Calculated properties

[rVV10] Pb4SSeTe2 (Pm): E_f = -0.47 eV/atom